First-principles data

- Sr2Bi2O2S3 [C2/m]: DFT (r2SCAN) direction-averaged hole mass mh (harmonic mean) 0.552 m_e
- AlGeP [P3m1, No. 156]: DFT-LDA direction-averaged hole mass mh (harmonic mean) 0.155 m_e